DFT results

* trigonal Co2AgCuAl6 (space group P3m1), at 6 GPa: AM05 volume 14.0 Å³/atom
* HfCuPb (space group Pnma), +2% biaxial strain in the (100) plane: DFT (r2SCAN) volume 19.8 Å³/atom